potassium scandium ruthenium oxide (K2ScRuO6) in Fm-3m, No. 225, rubidium at the potassium position, 1 in 8 by DFT-PBEsol -> electronic density of states near the Fermi level (within about 0.4 eV) 0.393 states/eV per atom
scandium cobalt arsenide (Sc2CoAs) in Amm2, No. 38, phosphorus at the arsenic position, 1 in 6 by DFT-HSE06 -> electronic density of states near the Fermi level (within about 0.4 eV) 0.201 states/eV per atom
TaMo4CN4 in P3m1 by DFT-HSE06 -> electronic density of states near the Fermi level (within about 0.4 eV) 0.338 states/eV per atom
hafnium iron silicide (Hf4FeSi) in P4/mcc, No. 124 by r2SCAN+rVV10 -> electronic density of states near the Fermi level (within about 0.4 eV) 0.932 states/eV per atom
NiAs-type SnCu by optB86b-vdW -> electronic density of states near the Fermi level (within about 0.4 eV) 0.342 states/eV per atom
intermetallic IrRh4Al5 in P4/mmm, No. 123, neutral aluminum-on-iridium antisite defect, 40-atom cell by DFT-HSE06 -> electronic density of states near the Fermi level (within about 0.4 eV) 0.219 states/eV per atom
intermetallic Fe4Co2PtNi9 in Pmmm, No. 47, gallium at the nickel position (site 2 of 5), 11.1% Ga by HSEsol -> electronic density of states near the Fermi level (within about 0.4 eV) 0.229 states/eV per atom, spin polarisation near the Fermi level -12.12 %, net μ_spin per cell 23.04 μ_B, largest atomic spin magnetic moment 3.501 μ_B
hcp nickel in P63/mmc, No. 194, iridium on a lattice site, 6.25% Ir by DFT-r2SCAN -> electronic density of states near the Fermi level (within about 0.4 eV) 1.377 states/eV per atom, spin polarisation near the Fermi level -75.17 %, net μ_spin per cell 11.83 μ_B, largest atomic spin magnetic moment 0.818 μ_B
Cr3Si-type Mo3Pt, zinc at the platinum position, 1 in 8 by DFT-PBEsol -> electronic density of states near the Fermi level (within about 0.4 eV) 0.925 states/eV per atom
Sr4Nb3O10 in I4/mmm by HSE12 -> electronic density of states near the Fermi level (within about 0.4 eV) 0.174 states/eV per atom
intermetallic V8Pd in I4/mmm, No. 139 by rSCAN -> electronic density of states near the Fermi level (within about 0.4 eV) 1.093 states/eV per atom
intermetallic Au2Ag in I4/mmm, No. 139, neutral silver-site vacancy, 27-atom cell by DFT-PBEsol -> electronic density of states near the Fermi level (within about 0.4 eV) 0.249 states/eV per atom
barium lanthanum hafnium oxide (Ba2LaHfO6) in C2/m, No. 12 by TM -> electronic density of states near the Fermi level (within about 0.4 eV) 0.915 states/eV per atom
intermetallic RuIr3 in C2/m, No. 12, gold at the iridium position (site 3 of 3), 1 in 24 by OFR2 -> electronic density of states near the Fermi level (within about 0.4 eV) 0.937 states/eV per atom
intermetallic MgPt6Bi in P4/mmm, No. 123, neutral platinum-site vacancy (next to 4 Mg and 8 Pt), 32-atom cell by DFT-r2SCAN -> electronic density of states near the Fermi level (within about 0.4 eV) 0.492 states/eV per atom
Fe3C in P6322, neutral C vacancy, 24-atom cell by DFT-r2SCAN -> electronic density of states near the Fermi level (within about 0.4 eV) 0.699 states/eV per atom, spin polarisation near the Fermi level -51.31 %, net μ_spin per cell 44.29 μ_B, largest atomic spin magnetic moment 2.803 μ_B
Zr4NbCN4 in R3m, No. 160, neutral nitrogen-site vacancy (site 2 of 4), 30-atom cell by r2SCAN+D3(BJ) -> electronic density of states near the Fermi level (within about 0.4 eV) 0.346 states/eV per atom
calcium platinum zinc silicide (CaPt2ZnSi) in P4/nmm, No. 129 by HSE12 -> electronic density of states near the Fermi level (within about 0.4 eV) 0.356 states/eV per atom
ferroferric oxide (Fe3O4) in Amm2, No. 38, aluminum at the iron position (site 1 of 2), 1 in 18 by DFT-HSE06 (remark: doubtful: the cells may be in different spin or electronic states, so their differences needn't come from the stated change) -> electronic density of states near the Fermi level (within about 0.4 eV) 0.002 states/eV per atom, largest atomic spin magnetic moment 4.108 μ_B
intermetallic PtPd4Bi in C2/m, No. 12, lead at the bismuth position, 1 in 6 by r2SCAN+SOC -> electronic density of states near the Fermi level (within about 0.4 eV) 0.732 states/eV per atom
Ti5Ge3 in Fmmm, neutral Ge-on-Ti antisite (14-fold site), 32-atom cell by DFT-r2SCAN -> electronic density of states near the Fermi level (within about 0.4 eV) 0.859 states/eV per atom
Au12CuIn3 in Amm2, neutral Au vacancy (site 1 of 7), 32-atom cell by DFT-HSE06 -> electronic density of states near the Fermi level (within about 0.4 eV) 0.265 states/eV per atom
intermetallic Mg5Al9 in R-3m, No. 166, zinc at the aluminum position (site 1 of 3), 1 in 36 by SG4 -> electronic density of states near the Fermi level (within about 0.4 eV) 0.415 states/eV per atom
intermetallic Nb4Mo3Ru7 in P2/m, No. 10 by TASK -> electronic density of states near the Fermi level (within about 0.4 eV) 0.587 states/eV per atom